Computed values

ReTe2 (Pa-3, cubic); DFT (LDA) (remark: doubtful: it includes the strain energy of another functional's geometry); relative energy vs. the 2H polytype -2.21 meV atom⁻¹